First-principles data

RbLiBeH4 in P21/m
functional: r2SCAN
b-axis hole effective mass: 2.3 mₑ
hole eff. mass (5° from c): 3.0 mₑ
mh at 5° to the (100) plane normal: 13 mₑ

Ag2CdSnTe4 in I-42m
functional: r2SCAN+rVV10
hole effective mass in the ab plane: 0.42 mₑ
m*h,∥c: 0.47 mₑ

Rb₅PdO₂I in P4/mmm
functional: r2SCAN+rVV10
hole effective mass in the ab plane: 7.8 mₑ
m*h,∥c: 3.4 mₑ

RbK2AsO4 in I-42m
functional: r2SCAN
hole effective mass in the ab plane: 5.5 mₑ